Q: What does r2SCAN give for Ni2CuPt3Nb6 (space group C2/m)?
A: The mean distance from Ni to its 12 nearest neighbours is 2.782 Å and the mean distance from Cu to its 12 nearest neighbours is 2.793 Å.